Simulation summary

compound; symmetry; case; method; remark; calculated bandgap at a rigid opening displacement of 0.25 Å [eV]; calculated bandgap at a rigid opening displacement of 0.45 Å [eV]; calculated bandgap at a rigid opening displacement of 0.61 Å [eV]; calculated bandgap at a rigid opening displacement of 0.65 Å [eV]; calculated bandgap at a rigid opening displacement of 0.9 Å [eV]; calculated bandgap at a rigid opening displacement of 1.4 Å [eV]
Si; Fd-3m; cleavage through a sheet of Sn on Si sites in the (111) plane, 1.95 Sn per nm² or 1 per 4 primitive cells of the plane, neutral cell, cut between atomic planes 2.36 Å apart; r²SCAN; on a k-mesh that may miss the band edges; 0.68; 0.66; 0.61; 0.59; 0.42; 0.12